First-principles data

1. As2 Hf1 Mn1 [P-3m1, No. 164]: hybrid DFT (HSE06) calculated energy band gap 0.00 eV
2. Er1 F6 V1 [Fm-3m, No. 225]: hybrid DFT (HSE06) (remark: 4f levels left out) calculated energy band gap 3.53 eV
3. Pt3 V1 [Pmmn, No. 59]: DFT (r2SCAN) calculated energy band gap 0.00 eV
4. Cs2 F6 Na1 Nd1 [Fm-3m, No. 225]: hybrid DFT (HSE06) (remark: 4f levels left out) calculated energy band gap 8.96 eV
5. Ca1 Cl8 Fe2 [C2/c, No. 15]: hybrid DFT (HSE06) calculated energy band gap 3.62 eV
6. Na2TeI6 [R-3]: hybrid DFT (HSE06) calculated energy band gap 2.57 eV
7. Al2 Ba2 O5 [Imma, No. 74]: hybrid DFT (HSE06) calculated energy band gap 4.17 eV
8. Pd5 Sb3 Sr1 [Cmcm, No. 63]: DFT (r2SCAN) calculated energy band gap 0.00 eV
9. MnRhO4 [P21/c]: hybrid DFT (HSE06) calculated energy band gap 0.67 eV
10. Br3 Hg3 Sb1 [Pm, No. 6]: r²SCAN+rVV10 calculated energy band gap 0.69 eV
11. Cs3 O8 P2 Pm1 [P-3m1, No. 164]: hybrid DFT (HSE06) (remark: 4f levels left out) calculated energy band gap 6.40 eV
12. Ga1 Hf1 Pd6 [P4/mmm, No. 123]: DFT (r2SCAN) calculated energy band gap 0.00 eV
13. NbMo [P4/nmm]: DFT (r2SCAN) calculated energy band gap 0.00 eV
14. orthorhombic Sr2Si [Pnma]: GW (G₀W₀@r²SCAN) calculated energy band gap 0.93 eV
15. Cl3 Cs6 F2 H1 [C2/m, No. 12]: hybrid DFT (HSE06) calculated energy band gap 4.68 eV
16. BaTiGe3O9 [P-6c2]: hybrid DFT (HSE06) calculated energy band gap 5.02 eV